Calculated properties

Formula  Space group  observed  Functional  Result
CsRbCl2F2  I4mm, No. 107  -  r2SCAN+rVV10  ρ_calc 3.48 g/cm^3; energy above the lowest-energy combination of other phases 8 meV per atom; cohesive energy E_c 3.06 eV atom⁻¹
Na2ThSb2  P-3m1, No. 164  -  r2SCAN+rVV10  ρ_calc 5.53 g/cm^3; energy above the lowest-energy combination of other phases 30 meV per atom; cohesive energy E_c 3.63 eV atom⁻¹
alpha-BiF3  -  density = 8.3 g/cm³ (cubic, 298 K); BiF3 (phase not stated): cohesive energy = 3.47 eV per atom (heats of formation)  r²SCAN  ρ_calc 9.49 g/cm^3; energy above the lowest-energy combination of other phases 224 meV per atom; cohesive energy E_c 3.62 eV atom⁻¹
KCu2NbS4  P2, No. 3  -  r2SCAN+rVV10  ρ_calc 3.29 g/cm^3; energy above the lowest-energy combination of other phases 17 meV per atom; cohesive energy E_c 4.49 eV atom⁻¹
Al2Te3  Cc, No. 9  Al2Te3 (hexagonal): density = 4.5 g/cm³ (298 K); Al2Te3 (phase not stated): cohesive energy = 3.36 eV per atom (heats of formation)  r²SCAN  ρ_calc 4.46 g/cm^3; cohesive energy E_c 3.35 eV atom⁻¹
La2ZnCoO6  R-3  -  r2SCAN+U  ρ_calc 7.13 g/cm^3; energy above the lowest-energy combination of other phases -4 meV per atom
Sr2AgPBr2  P63/mmc, No. 194  -  r²SCAN  ρ_calc 4.27 g/cm^3; energy above the lowest-energy combination of other phases 31 meV per atom; cohesive energy E_c 3.71 eV atom⁻¹
Li3B2C4  P-6m2, No. 187  -  r²SCAN  ρ_calc 2.30 g/cm^3; cohesive energy E_c 5.52 eV atom⁻¹; density of states at the Fermi level 0.053 per eV per atom